Simulation summary

- scandium rhodium phosphide (ScRh$_2$P$_2$) (space group I4/mmm): r2SCAN interband part of Im ε(ω) at a photon energy of 0.5 eV 34, interband part of Im ε(ω) at a photon energy of 0.75 eV 30, interband part of Im ε(ω) at a photon energy of 1 eV 27, interband part of Im ε(ω) at a photon energy of 1.25 eV 32, interband part of Im ε(ω) at a photon energy of 1.5 eV 24, interband part of Im ε(ω) at a photon energy of 2 eV 17
- Ni4AlGe (space group Pmc21): r2SCAN interband part of Im ε(ω) at a photon energy of 0.5 eV 104, interband part of Im ε(ω) at a photon energy of 0.75 eV 77, interband part of Im ε(ω) at a photon energy of 1 eV 47, interband part of Im ε(ω) at a photon energy of 1.25 eV 31, interband part of Im ε(ω) at a photon energy of 1.5 eV 25, interband part of Im ε(ω) at a photon energy of 2 eV 17
- CaScZn$_{10}$ intermetallic (space group Pmmm): r2SCAN interband part of Im ε(ω) at a photon energy of 3 eV 20, interband part of Im ε(ω) at a photon energy of 5 eV 6.2
- cubic Laves phase NaAu$_2$: r2SCAN interband part of Im ε(ω) at a photon energy of 3 eV 7.5, interband part of Im ε(ω) at a photon energy of 5 eV 3.6
- Ag4AuGa3 (space group I4/mmm): r2SCAN interband part of Im ε(ω) at a photon energy of 0.5 eV 48, interband part of Im ε(ω) at a photon energy of 0.75 eV 59, interband part of Im ε(ω) at a photon energy of 1 eV 48, interband part of Im ε(ω) at a photon energy of 1.25 eV 33, interband part of Im ε(ω) at a photon energy of 1.5 eV 26, interband part of Im ε(ω) at a photon energy of 2 eV 13
- strontium aluminum silicide (Sr$_3$Al$_2$Si$_2$) (space group Immm): r2SCAN interband part of Im ε(ω) at a photon energy of 3 eV 13, interband part of Im ε(ω) at a photon energy of 5 eV 5.2
- Nb$_3$Mn intermetallic (space group Fm$\bar{3}$m): r2SCAN interband part of Im ε(ω) at a photon energy of 3 eV 17, interband part of Im ε(ω) at a photon energy of 5 eV 13
- Zr$_2$Pd$_4$Pt intermetallic (space group C2/m): r2SCAN interband part of Im ε(ω) at a photon energy of 0.5 eV 46, interband part of Im ε(ω) at a photon energy of 0.75 eV 39, interband part of Im ε(ω) at a photon energy of 1 eV 25, interband part of Im ε(ω) at a photon energy of 1.25 eV 20, interband part of Im ε(ω) at a photon energy of 1.5 eV 20, interband part of Im ε(ω) at a photon energy of 2 eV 17
- cobalt silicide (Co$_3$Si) (space group Pmmn): r2SCAN interband part of Im ε(ω) at a photon energy of 3 eV 11, interband part of Im ε(ω) at a photon energy of 5 eV 6.4
- Sc$_4$Ni$_2$CuAg intermetallic (space group R$\bar{3}$m): r2SCAN interband part of Im ε(ω) at a photon energy of 3 eV 8.6, interband part of Im ε(ω) at a photon energy of 5 eV 7.8
- lanthanum silicide (LaSi$_5$) (space group C2/m): r2SCAN interband part of Im ε(ω) at a photon energy of 0.5 eV 53, interband part of Im ε(ω) at a photon energy of 0.75 eV 32, interband part of Im ε(ω) at a photon energy of 1 eV 23, interband part of Im ε(ω) at a photon energy of 1.25 eV 21, interband part of Im ε(ω) at a photon energy of 1.5 eV 18, interband part of Im ε(ω) at a photon energy of 2 eV 19
- Sc$_6$Bi$_3$Sb$_2$Te (space group C2/m): r2SCAN+rVV10 interband part of Im ε(ω) at a photon energy of 0.5 eV 4.3, interband part of Im ε(ω) at a photon energy of 0.75 eV 8.8, interband part of Im ε(ω) at a photon energy of 1 eV 12, interband part of Im ε(ω) at a photon energy of 1.25 eV 12, interband part of Im ε(ω) at a photon energy of 1.5 eV 13, interband part of Im ε(ω) at a photon energy of 2 eV 14
- Ti$_2$Zn$_2$GaAl intermetallic (space group P$\bar{6}$m2): r2SCAN interband part of Im ε(ω) at a photon energy of 3 eV 14, interband part of Im ε(ω) at a photon energy of 5 eV 21
- SrCaPt$_2$Zn$_2$ intermetallic (space group P$\bar{3}$m1): r2SCAN interband part of Im ε(ω) at a photon energy of 0.5 eV 30, interband part of Im ε(ω) at a photon energy of 0.75 eV 34, interband part of Im ε(ω) at a photon energy of 1 eV 15, interband part of Im ε(ω) at a photon energy of 1.25 eV 9.0, interband part of Im ε(ω) at a photon energy of 1.5 eV 12, interband part of Im ε(ω) at a photon energy of 2 eV 16
- Cs2AgCuBr4Cl2 (space group I4/mmm): r2SCAN+U+rVV10 interband part of Im ε(ω) at a photon energy of 0.5 eV 20, interband part of Im ε(ω) at a photon energy of 0.75 eV 27, interband part of Im ε(ω) at a photon energy of 1 eV 8.9, interband part of Im ε(ω) at a photon energy of 1.25 eV 3.3, interband part of Im ε(ω) at a photon energy of 1.5 eV 2.7, interband part of Im ε(ω) at a photon energy of 2 eV 2.7
- cubic Laves phase UAl$_2$: r2SCAN interband part of Im ε(ω) at a photon energy of 3 eV 20, interband part of Im ε(ω) at a photon energy of 5 eV 9.1